Simulation summary

At the DFT-PBEsol level, Ag substituting for Co at the Σ11 (113)[1-10] symmetric tilt grain boundary in fluorite CoSi2 (1.07 solute atoms per nm²) (remark: not checked against measurements) shows a minimum E_seg with respect to an equivalent bulk CoSi2 site (negative if bound) of -0.76 eV. At the r²SCAN+rVV10 level, rearranged OH-terminated amorphous InGaZnO4 after adsorption of 5.2 HF/nm² (1.16 nm² surface cell) (remark: a rebuilt layer, which a real surface needn't reach; one patch of a glass that a learned potential made) shows a Bader charge state (average net charge) of newly added F attached to 1 Ga of -0.77 e and an average F–Ga bond length of added F bonded to 1 Ga of 1.821 Å.